{"formula": "CsNaS", "sg": "R-3m", "xc": "PET-OMAD-S (machine-learned potential)", "heat of formation [eV/atom]": -1.0}